Relaxed structures from a DFT study of N on O's site near the interface of Al2O3 on Al0.25Ga0.75N(0001)

They can include metastable forms and reference structures, such as a clean host or a free molecule. Learned potentials proposed many of the starting structures, and made any amorphous part.

A periodic cell (Al142Ga112H8N151O157, charge +2, net moment 1 μB), relaxed in HSE06:
570
Lattice="11.037 11.47 0 -11.92 11.47 0 -0.3357 -0.4538 23.5157" pbc="T T T"
N 3.059 12.348 0.012
N -8.421 12.355 0.033
N 5.134 14.65 0.048
N -6.336 14.652 0.045
N 2.53 4.001 0.122
N -0.529 4.793 0.116
N -3.64 5.492 0.072
N 4.734 6.314 0.149
N 0.815 10.083 0.052
N 2.09 15.462 0.126
N -0.966 16.253 0.133
N -4.073 16.969 0.074
N 0.368 21.555 0.084
N 0.355 1.679 0.199
N -4.555 8.589 0.193
N 3.982 9.314 0.213
N -0.08 13.146 0.206
N -3.191 13.863 0.167
N 8.282 13.865 0.159
N 4.266 17.757 0.218
N 1.741 7.079 0.273
N -1.434 7.84 0.323
N 6.937 8.592 0.349
N -7.522 9.329 0.272
N -2.358 10.915 0.329
N 9.089 10.898 0.279
N -5.381 11.633 0.329
N 6.091 11.627 0.321
N 1.295 18.546 0.297
N -1.884 19.299 0.356
Ga 2.579 10.612 0.74
Al -6.741 12.929 0.74
Al 4.732 12.932 0.734
Ga -9.738 13.647 0.727
Ga 1.745 13.64 0.729
Ga -4.565 15.179 0.697
Ga 6.907 15.186 0.693
Ga -7.599 15.946 0.746
Ga -1.004 3.005 0.751
Ga 1.219 5.255 0.802
Ga -1.91 5.998 0.807
Ga -4.941 6.762 0.788
Al 3.493 7.571 0.827
Ga 0.358 8.347 0.846
Ga -8.905 10.623 0.776
Ga -0.516 11.331 0.804
Ga -1.438 14.463 0.769
Ga 3.878 15.932 0.779
Ga 0.786 16.718 0.819
Ga -2.342 17.455 0.836
Ga -5.389 18.192 0.841
Ga -0.979 22.806 0.787
Ga -2.809 9.087 0.9
Al -5.806 9.834 0.875
Al 5.651 9.854 0.91
Al -3.632 12.18 0.889
Al 7.844 12.181 0.871
Al 3.047 19.044 0.862
Ga -0.079 19.818 0.87
Ga 8.713 9.107 0.964
N -0.969 2.969 2.704
N 4.314 4.5 2.71
N -4.963 6.798 2.742
N 3.4 7.561 2.719
N -8.932 10.668 2.733
N 2.553 10.664 2.705
N -0.531 11.369 2.747
N 10.936 11.369 2.738
N -6.751 12.868 2.679
N 4.727 12.865 2.676
N -9.771 13.639 2.699
N 1.709 13.636 2.704
N -1.407 14.438 2.718
N -4.523 15.198 2.693
N 6.949 15.195 2.691
N 3.867 15.96 2.736
N 2.952 19.031 2.747
N 1.233 5.303 2.753
N -1.874 6.013 2.76
N 6.517 6.788 2.771
N 0.39 8.308 2.786
N -2.758 9.089 2.816
N -5.822 9.892 2.758
N 5.649 9.897 2.778
N 7.797 12.146 2.755
N -3.68 12.152 2.766
N 0.794 16.77 2.77
N -2.312 17.48 2.784
N -0.053 19.775 2.808
N 8.732 9.094 2.862
Ga 0.359 1.697 3.345
Ga 2.545 3.978 3.33
Al -5.42 11.654 3.342
Al 6.058 11.662 3.349
Al -8.481 12.403 3.336
Al 2.999 12.397 3.334
Ga 8.287 13.945 3.348
Ga -6.287 14.669 3.316
Ga 5.191 14.666 3.325
Ga -0.536 4.747 3.373
Ga -3.653 5.502 3.357
Ga 4.739 6.282 3.364
Al 1.677 7.045 3.361
Ga -1.415 7.805 3.375
Ga -4.529 8.578 3.408
Ga 6.948 8.58 3.419
Ga -7.614 9.366 3.354
Ga 3.856 9.364 3.354
Ga 0.807 10.115 3.387
Ga -2.317 10.887 3.39
Ga 9.162 10.901 3.413
Ga -0.079 13.164 3.358
Ga -3.189 13.942 3.36
Ga 2.103 15.443 3.353
Ga -0.972 16.212 3.395
Ga -4.088 16.964 3.382
Ga 4.306 17.753 3.359
Al 1.238 18.513 3.387
Ga -1.847 19.27 3.409
Ga 0.359 21.589 3.398
N -5.404 11.65 5.242
N 6.076 11.655 5.248
N 0.306 1.723 5.307
N -2.705 2.477 5.311
N 2.54 3.98 5.284
N -0.56 4.708 5.332
N -3.675 5.545 5.311
N -6.693 6.315 5.318
N 4.787 6.317 5.317
N 1.658 7.038 5.261
N -1.452 7.839 5.326
N -7.645 9.387 5.305
N 3.831 9.389 5.301
N -10.661 10.129 5.348
N 0.819 10.13 5.334
N -2.312 10.841 5.343
N -8.52 12.37 5.252
N 2.958 12.368 5.254
N -0.135 13.194 5.317
N -3.144 13.949 5.32
N -6.279 14.689 5.276
N 5.194 14.687 5.284
N 2.094 15.448 5.307
N -4.112 17.016 5.33
N 1.216 18.505 5.287
N -4.497 8.563 5.358
N 6.983 8.565 5.369
N 9.168 10.846 5.361
N -1 16.179 5.355
N -1.888 19.307 5.355
Ga 2.092 2.196 5.929
Al -0.983 2.961 5.935
Ga -4.071 3.736 5.913
Ga 4.311 4.505 5.883
Ga 1.214 5.255 5.929
Ga -1.882 6.028 5.912
Al -4.956 6.807 5.907
Al 6.524 6.809 5.915
Ga -8.057 7.584 5.919
Ga 3.415 7.585 5.906
Ga 0.337 8.33 5.919
Al -2.751 9.087 5.923
Al 8.732 9.09 5.936
Ga -5.853 9.87 5.912
Ga 5.624 9.874 5.912
Al -8.931 10.636 5.919
Al 2.541 10.634 5.918
Ga -3.641 12.151 5.921
Ga 7.838 12.157 5.931
Ga -6.749 12.902 5.892
Ga 4.728 12.903 5.901
Ga 1.649 13.663 5.944
Ga -4.511 15.205 5.921
Ga 3.87 15.978 5.895
Ga -2.32 17.497 5.937
Ga -0.097 19.799 5.947
Ga -0.092 -0.075 5.963
Ga -0.539 11.39 5.954
Al -1.423 14.43 5.951
Ga 0.774 16.725 5.959
N -0.99 2.912 7.849
N 4.262 4.497 7.824
N -4.956 6.809 7.796
N 6.527 6.814 7.807
N -2.736 9.105 7.821
N 8.75 9.107 7.836
N -8.914 10.616 7.822
N 2.555 10.613 7.819
N -6.765 12.921 7.844
N 3.815 15.97 7.841
N -0.062 -0.043 7.924
N 2.054 2.235 7.907
N -4.052 3.704 7.869
N 1.239 5.229 7.905
N -1.871 6.017 7.855
N -8.06 7.627 7.876
N 3.415 7.628 7.856
N 0.332 8.323 7.867
N -5.902 9.88 7.862
N 5.575 9.884 7.864
N -0.511 11.425 7.914
N -3.646 12.182 7.881
N 7.835 12.182 7.893
N 4.714 12.921 7.857
N 1.609 13.703 7.928
N -1.431 14.386 7.868
N -4.488 15.183 7.877
N 0.794 16.701 7.942
N -2.311 17.492 7.883
N -0.1 19.789 7.902
Ga -6.73 6.306 8.409
Ga 4.74 6.304 8.384
Ga -4.525 8.62 8.427
Ga 6.956 8.632 8.427
Ga -6.299 14.708 8.427
Ga 5.176 14.714 8.437
Al 0.328 1.706 8.518
Al -2.738 2.459 8.453
Al 2.558 3.978 8.457
Ga -0.58 4.727 8.488
Ga -3.646 5.527 8.458
Ga 1.655 7.056 8.477
Ga -1.434 7.8 8.49
Al -7.63 9.384 8.467
Al 3.843 9.381 8.452
Ga -10.666 10.103 8.522
Ga 0.794 10.098 8.517
Ga -2.297 10.891 8.489
Ga 9.189 10.896 8.495
Ga -5.429 11.666 8.495
Ga 6.052 11.667 8.504
Ga -8.528 12.403 8.497
Ga 2.95 12.394 8.494
Al -0.123 13.164 8.532
Al -3.184 13.923 8.456
Al 2.115 15.448 8.482
Ga -1.027 16.197 8.518
Ga -4.085 17.002 8.477
Ga 1.23 18.523 8.516
Ga -1.871 19.272 8.513
N -2.709 2.483 10.341
N -6.725 6.291 10.33
N 4.741 6.287 10.303
N -3.164 13.947 10.34
N 2.634 3.994 10.369
N -3.679 5.54 10.409
N 1.653 7.031 10.446
N -1.436 7.767 10.44
N -4.55 8.696 10.363
N 6.938 8.717 10.366
N -7.635 9.419 10.368
N 3.834 9.408 10.351
N -2.283 10.891 10.439
N -6.319 14.746 10.363
N 5.148 14.753 10.382
N 2.183 15.462 10.405
N -4.123 17.031 10.447
N 0.305 1.71 10.47
N -0.616 4.71 10.466
N 0.83 10.049 10.485
N -10.621 10.059 10.491
N 9.215 10.898 10.454
N -5.474 11.679 10.461
N 6.016 11.679 10.481
N -8.556 12.381 10.471
N 2.928 12.363 10.468
N -0.151 13.162 10.489
N -1.079 16.188 10.503
N 1.235 18.496 10.507
N -1.87 19.247 10.479
Ga -4.084 3.725 10.912
Al 4.368 4.563 10.939
Ga 1.216 5.209 10.878
Ga -4.986 6.869 10.945
Ga 6.459 6.888 10.904
Ga 3.444 7.586 10.924
Ga -4.527 15.195 10.913
Ga 0.761 16.671 10.92
Ga 2.086 2.25 11.047
Al -1.022 2.949 11.02
Ga -7.993 7.605 10.977
Ga -2.747 9.112 10.988
Ga 8.742 9.129 11.002
Al -5.888 9.905 10.97
Al 5.571 9.904 10.978
Ga 7.839 12.175 11.049
Ga -6.801 12.995 11.025
Ga 4.678 12.993 11.019
Ga 1.64 13.69 11.025
Al -1.488 14.406 11.027
Al 3.92 16.05 10.972
Ga 0.317 8.261 11.126
Al -8.918 10.624 11.108
Al 2.532 10.601 11.079
Ga -11.961 11.332 11.118
Ga -3.656 12.161 11.052
Ga -0.101 19.747 11.121
Ga -1.954 6.02 11.157
Ga -0.522 11.29 11.161
Ga -2.41 17.512 11.212
H -3.633 12.2 12.592
H 7.914 12.245 12.594
O 1.152 5.006 12.719
O -4.893 7.319 12.718
O 3.703 7.394 12.743
O 6.453 7.423 12.67
O -6.124 9.873 12.713
O 5.252 9.857 12.713
O -7.219 16.206 12.695
O 4.246 16.264 12.743
O -7.64 7.476 12.787
O -2.431 8.954 12.812
O 4.306 13.519 12.849
O 6.883 14.838 12.759
O -4.567 14.893 12.758
O 0.605 16.446 12.769
O -1.062 2.977 12.858
O -11.649 10.829 12.929
O -8.842 10.849 12.907
O 2.545 10.802 12.876
O -7.161 13.519 12.855
O -1.526 14.426 12.86
O -2.878 20.434 12.869
O 1.888 2.45 12.98
O -2.482 6.106 12.999
O 0.209 7.886 13.037
O -0.277 10.739 12.97
O 1.455 13.855 12.969
O -2.99 17.706 13.127
O -0.245 19.413 13.071
Al -3.335 7.637 13.545
Al -3.949 19.166 13.471
Al 5.099 8.219 13.624
Al -6.213 14.89 13.609
Al 0.093 14.905 13.59
Al 5.21 14.932 13.585
Al -2.689 2.856 13.702
Al 0.523 3.566 13.67
Al -6.16 8.26 13.683
Al 3.859 5.919 13.759
Al 0.79 6.382 13.781
Al -7.271 10.704 13.804
Al 4.11 10.737 13.802
Al -3.166 14.34 13.768
Al 3.482 17.516 13.827
Al 0.312 17.867 13.794
Al -1.25 20.846 13.807
Al -0.929 9.198 13.924
Al 2.902 13.62 13.977
Al -8.574 13.694 13.974
Al 1.113 11.154 14.145
Al -10.28 11.288 14.181
O -0.396 5.357 14.607
O -3.229 12.757 14.619
O 2.332 6.147 14.69
O -4.521 8.543 14.743
O 5.142 11.827 14.744
O 8.199 12.755 14.661
O -0.936 17.074 14.709
O 1.88 17.674 14.681
Al -2.173 5.703 14.79
O 5.04 6.692 14.764
O 4.14 9.283 14.809
O -6.391 11.858 14.805
O 3.618 15.044 14.831
O -7.779 15.1 14.833
O -6.403 6.759 14.918
O 7.071 8.355 14.93
O -7.224 9.289 14.853
Al -2.733 17.242 14.932
O 0.417 0.874 15.023
O -2.499 3.939 15.034
O -1.902 7.6 14.99
O 9.589 10.222 15.01
O 2.716 12.128 14.973
O -8.842 12.268 15.016
O 0.012 12.316 15.016
O 0.705 9.687 15.112
O -10.609 9.793 15.121
O -2.008 10.202 15.094
O -5.237 14.361 15.073
O 6.124 14.468 15.097
O -2.871 15.428 15.084
Al -1.745 11.921 15.227
Al 9.727 11.933 15.266
Al 6.523 12.738 15.27
O 0.307 14.869 15.341
O 0.845 3.381 15.408
Al -4.878 12.527 15.417
O -3.976 5.852 15.51
O -2.459 19.152 15.534
O -4.485 17.216 15.563
Al 8.403 9.186 15.82
Al -3.466 9.523 15.823
Al 6.295 7.034 15.99
Al -4.978 7.234 16.002
Al -3.991 4.167 16.195
Al -4.445 15.533 16.222
Al -0.155 4.727 16.338
Al -7.409 12.239 16.342
Al 4.144 12.155 16.336
Al -0.663 16.147 16.271
O -4.216 10.989 16.382
Al 2.276 6.347 16.455
Al -7.422 9.022 16.544
Al 3.876 9.024 16.49
Al 0.108 13.4 16.545
Al 1.822 17.861 16.451
Al 0.551 1.948 16.557
Al -7.593 15.364 16.596
Al 3.891 15.354 16.568
O -8.97 8.127 16.746
O 2.367 8.113 16.698
O -1.164 1.278 16.78
O -1.784 5.672 16.817
Al 0.908 9.159 16.768
O -1.59 12.742 16.758
Al 0.687 20.787 16.781
Al -1.856 7.46 16.923
O 7.64 10.3 16.861
O 5.922 12.542 16.912
O -2.202 17.022 16.901
O 0.134 17.713 16.882
O 0.68 6.102 16.952
O 4.955 7.748 17.026
O -3.51 8.164 16.976
O -5.758 12.793 17.021
Al -1.483 18.654 17.013
O 3.538 13.695 17.131
O -8.083 13.761 17.131
O -6.168 7.935 17.22
O 5.464 15.91 17.235
O 3.249 5.142 17.312
O -0.725 8.797 17.304
O 3.972 10.623 17.28
O -7.537 10.661 17.27
O -6.015 15.889 17.265
O 2.727 16.576 17.263
O -0.925 20.321 17.328
O -0.611 14.869 17.548
O -0.228 3.394 17.557
O -3.012 3.672 17.669
O -3.468 15.087 17.704
O -4.558 18.984 17.651
Al 6.907 11.494 17.851
Al -4.757 11.728 17.912
O 1.115 12.781 17.94
Al -1.893 2.347 17.966
O -10.39 12.808 17.985
Al -2.31 13.798 17.954
O 1.565 9.809 18.349
O -9.815 9.865 18.43
Al -2.406 5.223 18.566
O -3.417 12.518 18.637
O 8.081 12.486 18.634
Al -2.856 16.637 18.57
Al 4.946 7.493 18.755
N 6.774 7.89 18.778
Al -8.637 13.715 18.81
Al 2.875 13.688 18.795
O -2.003 18.62 18.807
O -1.748 7.111 18.86
Al -6.399 7.573 18.945
Al -1.205 9.201 18.999
Al -1.526 20.701 18.985
O 5.957 10.614 19.103
O -5.587 10.686 19.07
Al -10.355 11.432 19.141
Al 1.098 11.387 19.086
Al -6.026 15.985 19.096
Al 5.446 16.015 19.063
O 2.101 3.582 19.222
Al -7.414 10.563 19.206
Al 4.145 10.564 19.217
O -0.62 10.92 19.18
O 1.68 15.031 19.206
O -1.018 22.429 19.172
Al 0.264 3.358 19.339
Al 2.899 5.207 19.262
O -7.715 8.717 19.267
O 3.77 8.716 19.261
O -2.792 10.007 19.25
Al -0.159 14.822 19.341
Al 2.49 16.668 19.262
O 4.194 17.379 19.273
O 4.634 5.889 19.357
O 1.698 6.57 19.36
O 8.82 9.972 19.41
O 2.989 11.983 19.446
O 1.251 18.027 19.35
O -0.941 2.064 19.502
O -0.841 4.836 19.494
Al 1.944 8.375 19.512
O -8.506 12.02 19.478
O -1.354 13.512 19.47
O -7.13 14.639 19.549
O 4.348 14.662 19.531
O -1.276 16.302 19.518
O -3.953 5.112 19.577
Al 7.206 9.481 19.61
Al -2.069 11.834 19.581
Al 9.436 11.847 19.596
O -4.374 16.575 19.601
Al 1.54 19.846 19.559
Al -0.18 6.564 19.678
Al -4.38 9.6 19.735
O -4.979 8.002 19.812
Al -0.576 18.028 19.777
O 0.133 8.425 19.956
O -0.264 19.92 20.014
O 1.168 11.115 21.003
O -10.318 11.127 21.05
O 0.546 3.531 21.218
O 3.045 5.045 21.181
O -7.496 10.527 21.19
O 4.016 10.539 21.173
O -5.202 13.459 21.232
O 6.266 13.471 21.235
O 0.113 14.99 21.218
O 2.601 16.5 21.176
O 2.094 8.586 21.326
O -2.626 11.989 21.301
O 8.813 11.965 21.302
O -0.66 6.282 21.448
O -9.396 8.569 21.377
O 7.205 9.481 21.388
O 2.971 13.662 21.428
Al -6.697 14.298 21.44
Al 4.783 14.323 21.434
O -6.112 16.124 21.403
O 5.341 16.15 21.418
O -2.55 3.759 21.481
Al -3.894 5.036 21.526
O 5.006 7.595 21.476
O -4.254 9.669 21.505
Al 2.757 11.839 21.545
O -8.513 13.671 21.453
O -2.984 15.219 21.493
Al -4.326 16.488 21.536
O -1.121 17.736 21.49
O -3.459 6.832 21.61
O -6.65 7.546 21.605
O -1.451 9.188 21.615
Al 0.496 9.509 21.621
Al -8.725 11.844 21.578
O -3.934 18.33 21.585
Al -0.892 4.461 21.716
Al -1.327 15.904 21.739
O -1.876 20.625 21.676
Al 0.065 20.98 21.66
Al 2.238 3.556 21.757
Al 4.506 5.82 21.78
Al -4.851 7.98 21.764
Al -3.59 13.487 21.792
Al 7.882 13.497 21.78
Al 1.805 15.01 21.762
Al -7.783 8.923 21.925
Al 3.728 8.926 21.858
Al 4.02 17.277 21.873
Al -1.847 7.45 22.012
Al 8.717 10.326 21.953
Al -2.733 10.378 22.026
Al 6.67 7.96 22.066
Al -2.292 18.918 22.053
H 0.016 1.21 22.695
H -0.426 12.675 22.703
H 1.37 6.642 22.77
H -5.687 11.156 22.821
H 5.755 11.16 22.812
H 0.939 18.12 22.794
